Simulation summary

Compound; Symmetry; Theory; Formation energy [eV/atom]
Ga3InO6; R3, No. 146; DFT (PBE); -1.7
TiVNi2Al; P42/mnm, No. 136; DFT (PBE); -0.4
TiWTe8; P422, No. 89; MACE-MPA-0 (machine-learned potential); -0.2
BaSrHfZrO6; P4/nmm, No. 129; SevenNet-0 (machine-learned potential); -3.3
Cr3AgO6; C2/m, No. 12; PBE+U; -1.8
Cs2CdNiF6; P4/mmm, No. 123; PBE+U; -2.6
Mn2Ag4GaSi; R-3m, No. 166; SevenNet-l3i5 (machine-learned potential); 0.1
C3Si; P-4m2, No. 115; DFT-LDA; 0.4